{"compound": "HfTiS4", "system": "sheet", "method": "PBEsol", "remark": "doubtful", "CBM effective mass [m0]": 0.44}
{"compound": "CaAsTe3", "space_group": "R-3", "method": "PBE+D3(BJ)", "CBM effective mass [m0]": 0.32}
{"compound": "Al3BAs4", "space_group": "R3m", "method": "PBEsol", "CBM effective mass [m0]": 0.13}
{"compound": "rhombohedral AlGa₅N₆", "space_group": "R3", "system": "+1% uniaxial strain along [0001]", "method": "LDA", "CBM effective mass [m0]": 0.20}
{"compound": "monoclinic As₂NbO₁₀Ta", "space_group": "Pm", "method": "PBEsol", "CBM effective mass [m0]": 0.40}
{"compound": "Mo₂S₅Se₃W₂", "system": "sheet, +1.2% uniaxial strain in its plane, at right angles to a shortest lattice vector", "method": "GFN1-xTB (tight binding)", "CBM effective mass [m0]": 0.52}
{"compound": "Pb2BiTaO6", "space_group": "Amm2", "method": "PBEsol", "CBM effective mass [m0]": 0.52}
{"compound": "monoclinic Ge₂SSe", "space_group": "P2₁/m", "system": "+1.5% shear strain between [100] and [010]", "method": "LDA", "CBM effective mass [m0]": 0.18}